Computed values

[DFT-LDA] (111) MgO/CaO superlattice in the rock-salt structure, alternating 3 and 1 cation planes, zero stress (remark: not checked against measurements): E − E(0.75 rock-salt MgO + 0.25 rock-salt CaO) = 127.2 meV per formula unit